At the optB88-vdW//rev-vdW-DF2 level, Ni(iPr-amd)2 adsorbed on Ni/Si-terminated NiSi(111) precovered with 2.6 H per nm² (1.54 nm² cell, iPr-amd: N,N'-diisopropylacetamidinate) (remark: the same calculation in rev-vdW-DF2 missed its lab check on clean surfaces; the surface itself rearranges; the layer rearranges into a higher form than its reference, and a lower one may exist) shows an adsorption energy ΔE_ads (exothermic negative) of -3.13 eV.
According to rev-vdW-DF2//r2SCAN+rVV10, Si2H6 adsorbed on a free monolayer of MoS2 (coverage 0.72 per nm², intact) (remark: not checked against measurements) has an adsorbate binding energy E_b (more negative = stronger binding) of -0.30 eV.
According to HSE06-D3//r2SCAN+rVV10, HCl adsorbed on α-quartz SiO2(10-10) with 7.6 vicinal silanols per nm² (coverage 0.76 per nm², intact) (remark: the same calculation in r2SCAN+rVV10 missed its lab check) has an adsorbate binding energy E_b (more negative = stronger binding) of -0.41 eV.
At the r2SCAN+rVV10//rev-vdW-DF2 level, (CH3)3CNH2/Mo3Si(110) (Si-terminated) (remark: the same calculation in rev-vdW-DF2 missed its lab check) shows an adsorption energy ΔE_ads (exothermic negative) of -1.32 eV and a formation energy referenced to gas-phase CH4, NH3 and H2 of 1.61 eV.
At the ωB97M-V//r2SCAN+rVV10 level, SiMe4 adsorbed on hydroxylated monoclinic ZrO2(-111), with 4.5 bridging OH per nm² (coverage 0.75 per nm², intact) (remark: not checked against measurements) shows an adsorbate binding energy E_b (more negative = stronger binding) of -0.66 eV.
At the rev-vdW-DF2//r2SCAN+rVV10 level, H2S adsorbed on hydroxylated bixbyite Y2O3(111), with 3.1 bridging OH per nm² (coverage 0.52 per nm², intact) (remark: not checked against measurements; at best metastable, as a reacted form is lower in r2SCAN+rVV10) shows an adsorbate binding energy E_b (more negative = stronger binding) of -0.59 eV.
According to ωB97M-V//r2SCAN+rVV10, H2Se/α-Al2O3(0001) (clean surface) (coverage 0.73 per nm², intact) (remark: not checked against measurements; at best metastable, as a reacted form is lower in r2SCAN+rVV10) has an adsorbate binding energy E_b (more negative = stronger binding) of -0.87 eV.
According to RPBE-D3//r2SCAN+rVV10, Hf(OtBu)4 adsorbed on amorphous Si3N4 with 4.3 NH2 and 4.3 NH per nm² (coverage 0.43 per nm², intact) (remark: not checked against measurements; one small patch, and a learned potential made the glass; the surface is metastable, as it has a lower form) has an adsorbate binding energy E_b (more negative = stronger binding) of -1.13 eV.
According to HSE06-D3//r2SCAN+rVV10, EtOH adsorbed on a free monolayer of WSe2 (coverage 0.66 per nm², intact) (remark: not checked against measurements) has an adsorbate binding energy E_b (more negative = stronger binding) of -0.38 eV.
At the rev-vdW-DF2//r2SCAN+rVV10 level, AlEt3 adsorbed on bare Ge(100), with buckled dimers (p(2×2)) (coverage 0.78 per nm², intact) (remark: the same calculation in r2SCAN+rVV10 missed its lab check; counts from the monomer, though the vapour can be largely dimers; at best metastable, as a reacted form is lower in r2SCAN+rVV10) shows an adsorbate binding energy E_b (more negative = stronger binding) of -1.10 eV.
At the optB88-vdW//rev-vdW-DF2 level, Ru(acac)3* on the Ru(10-11) surface (acac: acetylacetonate) (remark: the same calculation in rev-vdW-DF2 missed its lab check; close to its periodic image, so may depend on the cell's size) shows an adsorption energy ΔE_ads (exothermic negative) of -5.32 eV and a reaction energy to form it from solid ruthenium and gaseous CH4, H2O and H2 of 11.10 eV.
According to optB88-vdW//rev-vdW-DF2, NO on the mixed aluminum/iridium-terminated IrAl (110) surface (remark: the same calculation in rev-vdW-DF2 missed its lab check) has an adsorption energy ΔE_ads (exothermic negative) of -1.91 eV and a formation energy referenced to gas-phase NH3, H2O and H2 of 2.19 eV.
At the rev-vdW-DF2 level, further Cl atom added to Mo(321) with an existing Cl coverage of 9.0 atoms nm⁻² (1.11 nm² cell) (remark: this method missed its lab check on clean surfaces; the layer rearranges into a higher form than its reference, and a lower one may exist) shows an adsorption energy ΔE_ads (exothermic negative) of -3.33 eV and a change in adsorption energy relative to the clean surface (positive = weaker binding) of 1.37 eV.
At the HSE06-D3//r2SCAN+rVV10 level, CH4 on monoclinic HfO2(001) after fluorination to 7.6 bridging F per square nanometre (coverage 0.95 per nm², intact) (remark: not checked against measurements; one of several forms of this termination; the surface is metastable, as it has a lower form) shows an adsorbate binding energy E_b (more negative = stronger binding) of -0.27 eV.
According to optB88-vdW//rev-vdW-DF2, C6H6 adsorbed on Si-terminated hexagonal MoSi2(10-11) (remark: the same calculation in rev-vdW-DF2 missed its lab check) has an adsorption energy ΔE_ads (exothermic negative) of -0.60 eV and a formation energy referenced to gas-phase CH4 and H2 of 5.68 eV.
According to r2SCAN+rVV10, Zr(NMe2)4 adsorbed on bare W(110) (coverage 0.88 per nm², intact) (remark: this method missed its lab check; at best metastable, as a reacted form is lower in r2SCAN+rVV10) has an adsorbate binding energy E_b (more negative = stronger binding) of -4.16 eV.